Calculated properties

* trivanadium pentoxide in P2<sub>1</sub>/c: r²SCAN+U density 4.31 g/cm³; vs measured: V3O5 (Magnéli phase, P2/c): density = 4.76 g/cm³